DFT results

HSE06-D3(BJ)//r2SCAN+rVV10 run on Ge(100)-(2×1), with one OH and one H on each dimer, and every OH on the same side of the row, reaction O-H* + InMe3 → O-InMe2* + CH4 (first ligand exchange), 1.28 nm² cell (remark: not checked against measurements) finished: binding energy before reaction (negative if bound) = -1.07 eV, energy of reaction between isolated reactants and isolated products = -1.67 eV, reaction energy from separated reactants to adsorbed products, before desorption = -1.88 eV, E_des of the gaseous product = 0.22 eV
RPBE//r2SCAN+rVV10 run on H-covered Si0.5Ge0.5(100) surface (2×1, 1 H on each dimer atom), etch step (*Ge)2(*SiH)Ge• + Cl2(g) → (*Ge)2(*SiH)GeCl + Cl(g) (the dangling bond taking Cl from Cl2), 1.22 nm² supercell (remark: not checked against measurements; one random arrangement of the alloy; without the halogen atom's spin-orbit coupling) finished: binding energy of the reactant to the surface (negative if bound) = 0.10 eV
HSE06-D3(BJ)//r2SCAN+rVV10 run on amorphous InGaZnO4 with 6.9 OH per nm², reaction O-SnCl3* + H2O → O-SnCl2(OH)* + HCl (co-reactant's ligand exchange; following O-H* + SnCl4 → O-SnCl3* + HCl; the grafted Sn is bonded to one O and one OH of the surface), 1.16 nm² cell (remark: not checked against measurements; includes a rearrangement of the surface; one patch of a glass that a learned potential made; other bonds change too) finished: initial-state adsorption energy ΔE_ads (negative if energetically favourable) = -1.00 eV
HSE06-D3(BJ)//r2SCAN+rVV10 run on α-cristobalite SiO2(101) with 4.9 single Si-OH groups per nm², reaction O-VO(OiPr)2* + H2O → O-VO(OH)(OiPr)* + iPrOH (co-reactant's ligand exchange; following O-H* + VO(OiPr)3 → O-VO(OiPr)2* + iPrOH; the grafted V is bonded to one O of the surface), surface cell area 1.63 nm² (remark: not checked against measurements; the reference surface relaxed to a lower form) finished: binding energy before reaction (negative if bound) = -0.69 eV, energy of reaction between isolated reactants and isolated products = 0.33 eV, best-site reaction energy including product desorption, from separated reactants to separated products (best of the sites found) = 0.28 eV, reaction energy from separated reactants to adsorbed products, before desorption = -0.50 eV, E_des of the gaseous product = 0.84 eV
rev-vdW-DF2//r2SCAN+rVV10 run on (2×1)-reconstructed Si(001) slab with the remaining surface sites capped by Cl atoms, reaction B(CH3)3(g) → B(CH3)2* + CH3* (dissociative adsorption) at the two atoms of one dimer (bare Si and bare Si), 2.36 nm² surface cell (remark: not checked against measurements) finished: initial-state adsorption energy ΔE_ads (negative if energetically favourable) = -0.40 eV, reaction energy ΔEr with respect to the isolated reactants = -2.09 eV
r2SCAN+rVV10 run on β-phase Si3N4(0001) with surface densities of 6.0 nm⁻² for fluorine and 6.0 nm⁻² for NH, ligand transfer F* + AlCl2(CH3) → Cl* + AlFCl(CH3), which hands Cl to a top Si atom (originally bonded to 3 N and 1 F), surface unit cell of 1.50 nm² (remark: not checked against measurements) finished: initial-state adsorption energy E_ads (negative values indicate binding) = -0.94 eV, E_rxn, isolated reactants to isolated products = 0.42 eV, reaction energy from the separated reactants to the adsorbed products, before desorption = -0.60 eV, desorption energy (E_des) of the gas-phase product = 1.02 eV
r2SCAN+rVV10 run on amorphous HfO2 with 6.7 F/nm², etch step *HfF4 + HF(g) → *HfF4-F + H (on 1 O), where F is shared with Hf (HF splitting its H-F bond), one Hf at the site coordinated before the step to O at 1.96, 2.03 and 2.03 Å and F at 2.16, 2.18, 2.25 and 2.43 Å, 1.19 nm² simulation cell (remark: not checked against measurements; one patch of a glass that a learned potential made; one site of one small amorphous model; the surface is metastable, as it has a lower form) finished: initial-state adsorption energy E_ads (negative values indicate binding) = -1.16 eV
RPBE//r2SCAN+rVV10 run on fluorinated α-Al2O3(0001) with 10.2 F/nm², ligand transfer F* + CCl4 → Cl* + CFCl3, which hands Cl to a top Al atom (originally bonded to 2 O and 2 F), surface unit cell of 1.37 nm² (remark: not checked against measurements; the starting site has a lower form) finished: initial-state adsorption energy E_ads (negative values indicate binding) = 0.41 eV, E_rxn, isolated reactants to isolated products = 0.03 eV, reaction energy from the separated reactants to the adsorbed products, before desorption = 0.38 eV, desorption energy (E_des) of the gas-phase product = -0.34 eV
rev-vdW-DF2//r2SCAN+rVV10 run on clean GaN(10-10) surface with one substitutional magnesium atom at the nearest like top-layer site not directly bonded to the reacting site, reaction NH3(g) → NH2* + H* (dissociative adsorption; NH2 goes to the Ga atom and H to the N atom) at two bonded surface atoms (bare Ga and bare N), surface cell area 1.32 nm² (remark: not checked against measurements; the adsorbed state is at another site) finished: binding energy before reaction (negative if bound) = -1.46 eV
r2SCAN+rVV10 run on bare C-type (bixbyite) In2O3(111), etch step Br2(g) → Br (on 1 O) + Br (on 2 In) (Br2 breaking its Br-Br bond), 1.78 nm² supercell (remark: not checked against measurements) finished: binding energy of the reactant to the surface (negative if bound) = -0.88 eV, ΔE_rxn from isolated reactants to product = -1.57 eV
RPBE//r2SCAN+rVV10 run on tungsten (110) surface with half a monolayer of oxygen adsorbed in three-fold hollows in a (2×1) pattern, reaction H2O → OH* + H* (dissociative adsorption), surface cell area 1.13 nm² (remark: not checked against measurements) finished: binding energy before reaction (negative if bound) = -0.13 eV, energy of reaction, from isolated reactants to product = 0.07 eV, E(product, best site found) − E(separated reactants) = -0.88 eV
r2SCAN+rVV10 run on clean (10-10) face of GaN, reaction C3H8(g) → CH(CH3)2* + H* (dissociative adsorption; CH(CH3)2 goes to the Ga atom and H to the N atom) at two top atoms that face each other across a trough (bare Ga and bare N), surface cell area 1.32 nm² (remark: not checked against measurements) finished: binding energy before reaction (negative if bound) = -0.51 eV, energy of reaction, from isolated reactants to product = -1.10 eV
RPBE//r2SCAN+rVV10 run on adsorbate-free Ge(001)-(2×1), reaction Si3H8(g) → SiH(SiH3)2* + H* (dissociative adsorption; SiH(SiH3)2 goes to the Sn atom and H to the Ge atom) at neighbouring atoms of two dimers in one row (bare Ge and bare Sn), surface cell area 2.56 nm² (remark: not checked against measurements) finished: binding energy before reaction (negative if bound) = 0.51 eV
HSE06-D3(BJ)//r2SCAN+rVV10 with a ωB97M-V cluster correction run on 4H-SiC(0001) with a monolayer of H (one on each outermost Si atom), etch step (*C)3Si• + CHF3(g) → (*C)3SiF + CHF2(g) (the dangling bond taking F from CHF3), 0.98 nm² supercell (remark: not checked against measurements; on the hexagonally stacked one of this polytype's two terraces) finished: binding energy of the reactant to the surface (negative if bound) = -0.12 eV, E(separated products) − E(separated reactants) = -1.26 eV, reaction energy from separated reactants to adsorbed products = -1.40 eV, desorption energy of the gas-phase product = 0.14 eV
r2SCAN+rVV10 run on clean (110) face of GaSb, reaction In(CH3)3(g) → In(CH3)2* + CH3* (dissociative adsorption; In(CH3)2 goes to the Sb atom and CH3 to the Ga atom) at two bonded surface atoms (bare Ga and bare Sb), surface cell area 1.58 nm² (remark: not checked against measurements) finished: binding energy before reaction (negative if bound) = -0.71 eV, energy of reaction, from isolated reactants to product = -1.68 eV
RPBE//r2SCAN+rVV10 run on fivefold site on the (100) surface of ScF3, ligand transfer F* + SnCl4 → Cl* + SnFCl3, which hands Cl to a top Sc atom (originally bonded to 5 F), surface unit cell of 1.62 nm² (remark: not checked against measurements) finished: initial-state adsorption energy E_ads (negative values indicate binding) = 0.23 eV, E_rxn, isolated reactants to isolated products = 0.63 eV
RPBE//r2SCAN+rVV10 run on bare AlN(10-10), reaction SiH3(NiPr2) → SiH3* + NiPr2* (dissociative adsorption), 0.93 nm² cell (remark: not checked against measurements) finished: binding energy before reaction (negative if bound) = 0.23 eV, energy of reaction, from isolated reactants to product = -0.37 eV, E(product, best site found) − E(separated reactants) = -1.10 eV
RPBE//r2SCAN+rVV10 run on amorphous Ta2O5 with 4.7 OH/nm², reaction O-Hf(NMe2)3* + H2O → O-Hf(NMe2)2(OH)* + HNMe2 (co-reactant's ligand exchange; following O-H* + Hf(NMe2)4 → O-Hf(NMe2)3* + HNMe2; the grafted Hf is bonded to one O and one OH of the surface), surface cell area 1.27 nm² (remark: not checked against measurements; one patch of a glass that a learned potential made; the starting surface has a lower form) finished: binding energy before reaction (negative if bound) = -0.13 eV
RPBE//r2SCAN+rVV10 run on adsorbate-free Pt(111), etch step XeF2(g) → F (on 1 Pt) + XeF (on 1 Pt) (XeF2 breaking its Xe-F bond), surface unit cell of 1.07 nm² (remark: not checked against measurements; its electronic state is in doubt) finished: initial-state adsorption energy E_ads (negative values indicate binding) = 0.24 eV, reaction energy referenced to the separated reactants = -0.44 eV
RPBE//r2SCAN+rVV10 run on hydrogen-terminated InN(0001) surface, reaction SiH2Cl2(g) + H* → SiH2Cl* + HCl(g) (exchange with a surface group; the molecule's Cl atom bonds to the surface group's H atom, and the rest of the molecule stays on the surface) at a surface In atom, fractional H surface coverage 0.75, slab supercell with 1.30 nm² surface area per side (remark: not checked against measurements) finished: binding energy before reaction (negative if bound) = 0.05 eV
RPBE//r2SCAN+rVV10 run on fluorinated rutile SnO2(110) (9.3 F/nm²), ligand transfer F* + Si(CH3)4 → CH3* + SiF(CH3)3, which hands CH3 to a top Sn atom (originally bonded to 5 O and 1 F), surface unit cell of 1.29 nm² (remark: not checked against measurements; sensitive to the slab's thickness) finished: initial-state adsorption energy E_ads (negative values indicate binding) = 0.15 eV, reaction energy from the separated reactants to the adsorbed products, before desorption = 0.52 eV, energy of reaction from isolated reactants to desorbed products, with the surface in its most stable structure found = -0.97 eV
HSE06-D3(BJ)//r2SCAN+rVV10 run on clean (110) face of In0.5Ga0.5P, reaction Ga(CH3)3(g) → Ga(CH3)2* + CH3* (dissociative adsorption; Ga(CH3)2 goes to the P atom and CH3 to the Ga atom) at two bonded surface atoms (bare Ga and bare P), surface cell area 1.36 nm² (remark: not checked against measurements; one random arrangement of the alloy) finished: binding energy before reaction (negative if bound) = -1.34 eV
ωB97M-V//r2SCAN+rVV10 run on LiF(100), ligand transfer F* + TaCl5 → Cl* + TaFCl4, which hands Cl to a top Li atom (originally bonded to 5 F), 1.18 nm² cell (remark: not checked against measurements) finished: initial-state adsorption energy E_ads (negative values indicate binding) = -1.41 eV, E_rxn, isolated reactants to isolated products = -0.07 eV, reaction energy from the separated reactants to the adsorbed products, before desorption = -1.25 eV, desorption energy (E_des) of the gas-phase product = 1.18 eV
RPBE//r2SCAN+rVV10 run on amorphous-state AlOF, ligand transfer F* + CCl4 → Cl* + CFCl3, which hands Cl to a top Al atom (originally bonded to 4 F and 2 O), surface unit cell of 1.39 nm² (remark: not checked against measurements; one site of one small amorphous model; the starting site has a lower form) finished: initial-state adsorption energy E_ads (negative values indicate binding) = 0.31 eV, E_rxn, isolated reactants to isolated products = 0.21 eV, reaction energy from the separated reactants to the adsorbed products, before desorption = 1.68 eV
rev-vdW-DF2//r2SCAN+rVV10 run on β-phase Ga2O3(010) surface after hydroxylation, with areal densities of 5.8 nm⁻² for terminal OH and 5.8 nm⁻² for bridging OH, reaction O-GaEt2* + O3 → O-GaEt(OOOEt)* (oxidant's insertion; following O-H* + GaEt3 → O-GaEt2* + C2H6; the grafted Ga is bonded to one O and one OH of the surface), surface cell area 1.37 nm² (remark: not checked against measurements; an electron probably moves on adsorption; its electronic state is in doubt; the surface has already gained unpaired spins) finished: binding energy before reaction (negative if bound) = -0.93 eV
rev-vdW-DF2//r2SCAN+rVV10 run on bare Cu(111), reaction H2O → OH* + H* (dissociative adsorption), 0.88 nm² cell (remark: not checked against measurements) finished: binding energy before reaction (negative if bound) = -0.29 eV, energy of reaction, from isolated reactants to product = -0.15 eV, E(product, best site found) − E(separated reactants) = -0.22 eV
ωB97M-V//r2SCAN+rVV10 run on hydroxylated monoclinic ZrO2(001) surface with a bridging OH density of 7.5 nm⁻², reaction O-H* + Ta(NtBu)(NEt2)3 → O-Ta(NtBu)(NEt2)2* + HNEt2 (first ligand exchange), surface cell area 1.07 nm² (remark: not checked against measurements) finished: binding energy before reaction (negative if bound) = -1.76 eV, energy of reaction between isolated reactants and isolated products = -1.00 eV, best-site reaction energy including product desorption, from separated reactants to separated products (best of the sites found) = -2.84 eV, reaction energy from separated reactants to adsorbed products, before desorption = -2.09 eV, E_des of the gaseous product = 1.09 eV
HSE06-D3(BJ)//r2SCAN+rVV10 run on F-saturated diamond(111) with every topmost C atom capped by one F, etch step (*C)3CF + HF(g) → (*C)2CF2 + *CH (HF breaking the C-C back bond), 0.88 nm² supercell (remark: not checked against measurements) finished: binding energy of the reactant to the surface (negative if bound) = -0.07 eV, ΔE_rxn from isolated reactants to product = 8.19 eV
rev-vdW-DF2//r2SCAN+rVV10 run on HfF4(100) slab, ligand transfer F* + SiCl4 → Cl* + SiFCl3, which hands Cl to a top Hf atom (originally bonded to 6 F; already with 1 Cl in place of as many F), surface unit cell of 1.52 nm² (remark: not checked against measurements) finished: initial-state adsorption energy E_ads (negative values indicate binding) = -0.38 eV, E_rxn, isolated reactants to isolated products = 0.13 eV, reaction energy from the separated reactants to the adsorbed products, before desorption = -0.20 eV, desorption energy (E_des) of the gas-phase product = 0.32 eV
r2SCAN+rVV10 run on hydroxylated anatase-phase TiO2 (001), terminal OH site density 4.7 per nm², reaction OH* + H2S → SH* + H2O (surface group's replacement), surface cell area 1.28 nm² (remark: not checked against measurements) finished: binding energy before reaction (negative if bound) = -0.46 eV, energy of reaction between isolated reactants and isolated products = 0.62 eV, best-site reaction energy including product desorption, from separated reactants to separated products (best of the sites found) = 0.46 eV, reaction energy from separated reactants to adsorbed products, before desorption = -0.03 eV, E_des of the gaseous product = 0.65 eV